{"compound": "ScTi3Co4Ni4", "space_group": "Cm, #8", "method": "r2SCAN", "remark": "doubtful: the cells may be in different spin or electronic states, so their differences needn't come from the stated change", "ΔE_mix vs. R3m ScTi3Co8 and R3m ScTi3Ni8 [meV/atom]": -32.02}